DFT results

The reaction O-H* + Hf(NO3)4 → O-Hf(NO3)3* + HNO3 at a full inhibitor layer of aniline (bound by aniline + OH* → C6H6N* + H2O; 4.2 per nm²), less one molecule per cell, on amorphous HfO2 with 6.7 OH per nm² (1.19 nm² cell, gas at 10 Pa) was studied in transition-state theory on r2SCAN+rVV10 (remark: not checked against measurements; from a constrained structure, not a true saddle; one patch of a glass that a learned potential made; with estimated vibrations), where its log10(net TOF / s⁻¹) at 150 °C, without competing reactions equals 0.0, its log10(net TOF / s⁻¹) at 250 °C, without competing reactions equals -0.8 and its log10(net TOF / s⁻¹) at 350 °C, without competing reactions equals -1.2.
Within transition-state theory on rev-vdW-DF2//r2SCAN+rVV10, the reaction HfCl4 → HfCl3* + Cl* at a full inhibitor layer of imidazole (bound by imidazole → C3H3N2* + ½ H2; 6.1 per nm²) on clean W(110) surface (1.48 nm² supercell, gas pressure 10 Pa) (remark: not checked against measurements; the inhibitors move aside, over an unknown barrier; the product can fall back, so it assumes a further step that takes 1 s; with estimated vibrations) is found to have a log10(net TOF / s⁻¹) at 150 °C, without competing reactions of -22.7, a log10(net TOF / s⁻¹) at 250 °C, without competing reactions of -21.0 and a log10(net TOF / s⁻¹) at 350 °C, without competing reactions of -19.8.
The reaction Ru(PhEt)(Et-chd) → Ru(PhEt)* + Et-chd* (Ru(PhEt)(Et-chd) = (1-ethyl-1,4-cyclohexadiene)(ethylbenzene)ruthenium) on clean Cu(111) surface (1.48 nm² supercell, gas pressure 10 Pa) was studied in transition-state theory on rev-vdW-DF2//r2SCAN+rVV10 (remark: this method missed its lab check on sticking probabilities; a by-product's leaving isn't counted; a higher saddle may lie on the way; its electronic state is in doubt; the path was followed in a higher electronic state; the product can fall back, so it assumes a further step that takes 1 s; the saddle covers only part of the step; the saddle may be that of another motion), where its log10(net TOF / s⁻¹) at 150 °C, without competing reactions equals -1.9, its log10(net TOF / s⁻¹) at 250 °C, without competing reactions equals -1.4, its log10(net TOF / s⁻¹) at 350 °C, without competing reactions equals -1.6 and its log10(net TOF / s⁻¹) at 450 °C, without competing reactions equals -2.9.
The reaction O-H* + CoCp(CO)2 → O-Co(CO)2* + CpH (CoCp(CO)2 = dicarbonyl(cyclopentadienyl)cobalt) at a full inhibitor layer of acetic acid (bound by AcOH + OH* → C2H3O2* + H2O; 0.7 per nm²) on methyl-terminated amorphous SiO2 with residual OH (2.8 Si-CH3 and 1.4 OH per nm²), a model of SiOCH (1.45 nm² supercell, gas pressure 10 Pa) was studied in transition-state theory on optB88-vdW//r2SCAN+rVV10 (remark: not checked against measurements; one patch of a glass that a learned potential made; the slab may have a lower form; with estimated vibrations), where its log10(net TOF / s⁻¹) at 150 °C, without competing reactions equals -19.1, its log10(net TOF / s⁻¹) at 250 °C, without competing reactions equals -15.6 and its log10(net TOF / s⁻¹) at 350 °C, without competing reactions equals -13.3.
Within transition-state theory on rev-vdW-DF2//r2SCAN+rVV10, the reaction [CH3O3S]* + Mo(CO)6 → [CH3O3S]Mo(CO)5* + CO at a full inhibitor layer of methanesulfonic acid (bound by MeSO3H → CH3SO3* + ½ H2; 5.6 per nm²), less one molecule per cell, on clean TiN(100) surface (1.78 nm² supercell, gas pressure 10 Pa) (remark: not checked against measurements; with estimated vibrations) is found to have a log10(net TOF / s⁻¹) at 150 °C, without competing reactions of -11.2, a log10(net TOF / s⁻¹) at 250 °C, without competing reactions of -9.5 and a log10(net TOF / s⁻¹) at 350 °C, without competing reactions of -8.2.
Within transition-state theory on rev-vdW-DF2//r2SCAN+rVV10, the reaction N-H* + HfCl4 → N-HfCl3* + HCl on β-Si3N4(0001) (surface coverage per nm²: 6.0 Cl, 6.0 NH) (1.50 nm² supercell, gas pressure 10 Pa) (remark: this method missed its lab check on sticking probabilities; a lower path may exist; with estimated vibrations) is found to have a log10(net TOF / s⁻¹) at 150 °C, without competing reactions of -40.0, a log10(net TOF / s⁻¹) at 250 °C, without competing reactions of -32.5, a log10(net TOF / s⁻¹) at 350 °C, without competing reactions of -27.3 and a log10(net TOF / s⁻¹) at 450 °C, without competing reactions of -23.6.
The reaction SiH2(NEt2)2 → C8H21N2Si* + H* (by C-H scission; SiH2(NEt2)2 = bis(diethylamino)silane) at a full inhibitor layer of butanethiol (bound by BuSH → C4H9S* + ½ H2; 5.7 per nm²) on clean Ru(0001) surface (1.57 nm² supercell, gas pressure 10 Pa) was studied in transition-state theory on r2SCAN+rVV10 (remark: not checked against measurements; a higher saddle may lie on the way; an unconfirmed saddle; assumes that the H is carried off; the inhibitors move aside, over an unknown barrier; with estimated vibrations), where its log10(net TOF / s⁻¹) at 150 °C, without competing reactions equals -29.2, its log10(net TOF / s⁻¹) at 250 °C, without competing reactions equals -24.3 and its log10(net TOF / s⁻¹) at 350 °C, without competing reactions equals -21.0.
Within transition-state theory on HSE06-D3(BJ)//r2SCAN+rVV10, the reaction [C6H6N]* + Ru(tmm)(CO)3 → [C6H6N]Ru(tmm)(CO)2* + CO (Ru(tmm)(CO)3 = tricarbonyl(trimethylenemethane)ruthenium) at a full inhibitor layer of aniline (bound by aniline → C6H6N* + H*; 2.7 per nm²), less one molecule per cell, on bare amorphous Al2O3 (1.11 nm² cell, gas at 10 Pa) (remark: not checked against measurements; from a constrained structure, not a true saddle; one patch of a glass that a learned potential made; with estimated vibrations) is found to have a log10(net TOF / s⁻¹) at 150 °C, without competing reactions of -19.8, a log10(net TOF / s⁻¹) at 250 °C, without competing reactions of -15.9 and a log10(net TOF / s⁻¹) at 350 °C, without competing reactions of -13.2.